Simulation summary

Formula; Symmetry; Theory; Absolute value of the spin moment μS at the V site (SOC included) [Bohr magnetons]
Nb₅VPt₂; P-4m2; r2SCAN; 1.26